DFT results

[r2SCAN meta-GGA] BeTe (F-43m), cleavage on the (110) plane, cut between atomic planes 2.00 Å apart, with Be and Te outermost on both sides (remark: on a k-mesh that may miss the band edges): theoretical band-gap energy at an unrelaxed cleavage opening of 1.4 Å = 2.22 eV, theoretical band-gap energy at an unrelaxed cleavage opening of 1.9 Å = 2.25 eV, theoretical band-gap energy at an unrelaxed cleavage opening of 2.6 Å = 2.16 eV, theoretical band-gap energy at an unrelaxed cleavage opening of 3.6 Å = 2.14 eV
[r2SCAN ΔSCF on HSE06 geometries] HfO2 layer on the (001) surface of silicon, Hf atom (bonded to 5 O at 1.99 to 2.29 Å and 1 Si at 3.15 Å; 3.2 Å from the defect's centre; 2.3 Å into the amorphous HfO2 from the interface) at a Si dangling bond (backed by three Si) (charge -1; 0.3 Å into the Si from the interface) in a stack (remark: atoms' shifts narrowly missed their lab check; one small model of the interface; the frozen core made Hf's shifts 21% too large in test molecules): Hf 4f core-level shift with respect to the mean binding energy in the interior of a-HfO2 without the defect = -0.12 eV
[RPBE ΔSCF on r2SCAN+rVV10 geometries] adsorbate-free Co(0001), C atom (bonded to 3 H and C) of intact adsorbed BuOH, surface coverage 1.19 nm⁻² (remark: not checked against measurements; the hole is probably overscreened in this small cell): core-level C 1s binding-energy shift (relative to C bonded to 3 H and C in gaseous BuOH, after adding the adsorbate-free surface's work function) = -0.78 eV
[HSE06 ΔSCF on r2SCAN+rVV10 geometries] bare amorphous Al2O3, Cl atom (bonded to Zr; 3.9 Å above the adsorbate-free surface's top heavy atom) of intact adsorbed ZrCl4, coverage 0.90 per nm² (remark: not checked against measurements; one small patch, and a learned potential made the glass; at best metastable, as a reacted form is lower): Cl 2p3/2 binding energy shift relative to Cl bonded to Zr in gas-phase ZrCl4 = -1.88 eV
[HSE06-D3(BJ)//r2SCAN+rVV10] bare bixbyite In2O3(111), reaction InCl3(PEt3)* + PEt3(g) → InCl3(PEt3)2* at a top In atom (originally bonded to 5 O), 1.78 nm² cell (remark: not checked against measurements; a state may be metastable): reaction energy of the ligand's uptake = -1.14 eV
[r2SCAN meta-GGA] amorphous GaZnO_x (Ga/Zn = 5/1), O atom (bonded to 3 Ga at 1.85 to 1.91 Å) (the higher in coupling of 2 such), no defects, quench #6 (remark: such values missed their lab check; a learned potential made the glass): NQCC C_Q for ¹⁷O = 6.38 MHz, EFG tensor asymmetry = 0.30
[r2SCAN meta-GGA] In-Ga-Zn oxide (amorphous, 1:4:1 metal atomic ratio), O atom (bonded to 2 Ga and 2 Zn at 1.86 to 2.29 Å), no defects, quench #6 (remark: such values missed their lab check; a learned potential made the glass; the sign means little, as η is near 1): NQCC C_Q for ¹⁷O = -3.27 MHz, EFG tensor asymmetry = 0.93
[DFT (PBEsol)] a single Y adatom on Ru(0001) (remark: the same calculation in r2SCAN+rVV10 missed its lab check on barriers): activation energy for adatom hopping along the easiest direction = 0.193 eV
[DD-r2SCAN] 2H-MoS2 (P63/mmc), Re on Mo's site, net spin 0 μB at charge +1 and 1 μB at charge 0 (remark: such values missed their lab check): vertical emission energy for radiative electron capture at charge state +1 = 0.28 eV, vertical excitation energy from the defect level to the CBM, initial charge state 0 = 0.64 eV, classical (Franck-Condon) emission energy for radiative hole capture at charge 0 = 0.73 eV, vertical photoionisation energy for hole release from charge state +1 = 1.09 eV
[ωB97M-V/C-PCM//B3LYP-D4] aqueous reaction Si(OH)3-NHSi(NH2)3 + OH⁻ (Si–N scission, SiN_x cluster model), 3 additional explicit water molecules, 1 M etchant, associative pathway, not the lowest path found (remark: this method missed its lab check; ωB97M-V's Si-N barriers are far below those from measured etch rates): Gibbs free energy barrier at 25 °C (largest rise from the reactants or any preceding minimum) = 59.0 kJ/mol
[TASK] a Si vacancy near the interface of HfO2/SiO2 on Si(001), 4.4 Å into the Si from interface 1, the upper (001) face of Si against SiO2, at a site bonded to 4 Si (remark: one site in one model; one charge is only metastable; the defect moves or rebonds away from this site; a nearby site is lower; a lower state of another sort isn't counted; not converged with the cell's size; the same calculation in HSE06 missed its lab check): trap energy E_T − E_V for the +2/+1 transition, referenced to the Si valence band = -0.06 eV
[detailed balance with unit sticking on rev-vdW-DF2] CF4 adsorbed on Ir(100) (remark: this method missed its lab check on binding energies): desorption rate constant at 200 °C, log10(k/s⁻¹) = 13.4, desorption rate constant at 300 °C, log10(k/s⁻¹) = 13.5, desorption rate constant at 400 °C, log10(k/s⁻¹) = 13.5
[r2SCAN meta-GGA] magnesium oxide, N_O-Sc_Mg pair, lowest-energy configuration for each charge state (remark: the supercell may bias an open shell's anisotropy; not checked against measurements): lowest principal value of the force dipole tensor at defect charge q = +1, Fermi level at the top of the valence band (positive when it dilates the crystal) = 4.3 eV, P_2 (principal elastic dipole components ordered P_1 ≤ P_2 ≤ P_3, positive = expansive), q = +1, E_F = E_VBM = 8.5 eV, P_1 in the +1 charge state for E_F = E_v (elastic dipole principal values ordered P_1 ≥ P_2 ≥ P_3, positive for dilatation of the crystal) = 10.9 eV
[r2SCAN ΔSCF on HSE06 geometries] a-SiO2/a-InGaZnO4 stack (model 2), In atom (bonded to 5 O at 2.05 to 2.21 Å; 1.8 Å from the defect's centre; 1.4 Å into the amorphous InGaZnO4 from the interface) at a Ga vacancy with added H (charge -2; 1.1 Å into the amorphous InGaZnO4 from the interface) in a stack (remark: atoms' shifts narrowly missed their lab check; one small model of the interface; includes a wider rearrangement of the stack; atoms move off their sites): In 3d core-level shift relative to the same atom in the defect-free structure = -1.44 eV
[HSE06 hybrid DFT] ordered GeSe0.25S0.75 (P-1), Ru_i, ordered structure, atoms exchanged with the bulk elements (remark: a lower state may be missing; a hybrid suits this metal reservoir poorly; not checked against measurements): midgap formation energy = 0.85 eV, thermodynamically stable charge state at E_F = E_VBM + E_g/2 = 1 e, charge-state +2 formation energy (E_F at the VB maximum) = -0.67 eV, charge-state +1 formation energy (E_F at the VB maximum) = 0.03 eV, charge-state 0 formation energy (E_F at the VB maximum) = 0.89 eV, charge-state -1 formation energy (E_F at the VB maximum) = 1.82 eV
[r2SCAN on HSE06 geometries] baddeleyite (zirconia), Mg_Zr-N_O pair, charge +2, spin 1/2, on the O site with 3 Zr at a mean 2.09 Å, about C1 symmetry, nucleus: Zr with 7 O at 2.04 to 2.47 Å, 3.54 Å from the atom with the most spin (remark: the isotropic part lacks core polarization; in a test radical the isotropic part was over 25% off the all-electron value): axial hyperfine parameter b of ⁹¹Zr (defined by A∥ = a + 2b) = -0.98 MHz